Task: estimate the PBE result for Fe6Pd6Pt in R-3.
Answer: volume 14 Å³/atom

Q: What does r²SCAN+rVV10 give for FeI2 in P-3m1?
A: The volume is 32 Å³/atom.